Simulation summary

## C vacancy (V_C) near the SiO2/4H-SiC(1-100) interface, in 4H-SiC, d = 3.8 Å from interface 2, site CN = 4 (Si)
DFT (r2SCAN) results
remark: one site in one model; the same calculation in HSE06 missed its lab check
thermodynamic transition level ε(+2/+1) relative to the 4H-SiC valence band maximum: 0.97 eV
thermodynamic transition level ε(+1/0) relative to the 4H-SiC valence band maximum: 1.24 eV
thermodynamic transition level ε(0/-1) relative to the 4H-SiC valence band maximum: 2.25 eV
thermodynamic transition level ε(-1/-2) relative to the 4H-SiC valence band maximum: 2.31 eV